Within r²SCAN, Si replacing Hf adjacent to C replacing O in monoclinic HfO₂ (P2₁/c, no. 14) (charge -2, on the O site with 4 Hf at 2.14 to 2.25 Å) is found to have a Bader atomic charge at a single Hf site (distance to defect centre: 3.8 Å) of 2.63 e and a 2-atom average of the Hf net atomic charge (Bader) at 3.9 Å from the defect center of 2.65 e. cerium-doped HfO₂ in the polar Pca2_1 phase, Ce on 6.25% of cation sites ((111) film at 0% biaxial strain, one quasi-random Hf30Ce2O64 cell, uniform polarization reversal with the polar and spacer layers swapping roles) was studied in LDA (remark: not checked against measurements), where its energy difference between the reversed and initial states at fixed dopant positions equals 0.0 meV per formula unit and its P_sp (half the switching charge along c) equals 53.8 μC/cm². Sb on Si's site next to a vacancy of Ge in zinc-blende SiGe (F-43m) (an ordered alloy, net spin 1 μB at charge 0 and 0 μB at charge -1) was studied in r²SCAN (remark: the same atoms are lower as another defect; may be a broken-symmetry spin state; it has rearranged away from the named sites; a lower electronic state was found; one vibration describes it poorly; from an extrapolated curve; such values missed their lab check), where its Huang–Rhys factor on the q = 0 potential energy surface, starting from the q = -1 structure equals 26. Within HSE, interstitial H atom in the vicinity of the a-Hf₀.₅Zr₀.₅O₂/a-SiO₂ interface (4.5 Å into the amorphous Hf0.5Zr0.5O2 from interface 1, bonded to 1 O at charge +2, bonded to 1 Hf + 1 Zr at charge -2) (remark: one site in one model) is found to have a net spin moment of the cell at charge +2 of 1 Bohr magnetons, a nearest-neighbor distance of the H atom, to O, charge state +2 of 0.974 angstrom, an intrinsic atomic orbital (IAO) partial charge of H in charge state +2 of 0.40 e and a Hirshfeld spin on the main spin-bearing atom, O, q = +2 of 0.68 Bohr magnetons. A substrate-free layer, 0.46 nm thick, parallel to the (111) plane of W (Im3̄m, no. 229) (5 atomic layers) was studied in RPBE on rescaled r2SCAN geometries (remark: not checked against measurements), where its energy per atom relative to the bulk crystal at 0 K equals 1.464 eV atom⁻¹ and its effective surface energy γ_eff at 0 K (excess energy per nominal area) equals 3.31 J/m2. WF6 adsorbed on bare α-Al2O3(0001) (coverage 0.73 per nm², reacted: split into WF4 (on Al and O) and 2 × F (on Al), 2 W-F bonds opened) was studied in r2SCAN+rVV10 (remark: not checked against measurements; other products may be lower), where its ΔE_ads, reactive, from the gas phase (exothermic < 0) equals -3.83 eV. Within optB88-vdW//r2SCAN+rVV10, a full inhibitor layer of FC6H4NH2 (bound by FC6H4NH2 → C6H5NF* + ½ H2) on clean (111) surface of copper (1.48 nm² cell, 5.4 molecules per nm²) (remark: r2SCAN+rVV10 missed its lab check on layers' densities and losses; the full layer is unfavourable at 200 °C and 100 Pa) is found to have a total reaction energy of the layer divided by its number of molecules of -0.27 eV and a ΔE_rxn for re-adsorbing the most weakly bound molecule of -0.08 eV. Within r²SCAN, wurtzite AlN with Si on 6.25% of the cation sites and compensating vacancies on 2.08% of the cation sites ((0001) film at -3% biaxial strain, one quasi-random Al44Si3N48 cell, single domain) (remark: the same calculation in r2SCAN+rVV10 missed its lab check) is found to have a piezoelectric strain coefficient d33,f of a clamped thin film, normal to the film plane of 2.16 pm/V.